HSE06 on r2SCAN geometries predicts that an O vacancy holding one H (charge 0; as H on metal; the missing O was bonded to 2 In, 1 Ga and 1 Zn; nearest metals In at 1.9 Å, In at 2.5 Å, Zn at 2.6 Å, Ga at 2.9 Å and Zn at 3.4 Å) in a-InGaZnO4 (low density, 4.75 g/cc) (remark: not checked against measurements; a learned potential made the glass; it may ionize in a larger cell; this form is never the stable one in HSE06) has a square root of the second central moment of the full EPR spectrum due to In, Ga and H hyperfine interactions of 114.7 mT, a root-mean-square width of the entire electron spin resonance spectrum arising from indium, gallium and hydrogen hyperfine interactions (neglecting the nucleus that broadens it most) of 33.9 mT and a spin PR (fraction of the ~170-atom supercell) of 0.028.